Calculated properties

We ran DFT (PBEsol) on ScInGaN₃ in #156 (+2.25% (0001) biaxial strain, out-of-plane dimension fixed) (remark: doubtful) and found that its average in-plane stress (tensile positive) is 10.57 GPa.
When sphalerite (zinc sulfide) (+0.8% (001) biaxial strain) is calculated with DFT (PBEsol) (remark: doubtful), the average in-plane stress (tensile positive) is 0.516 GPa.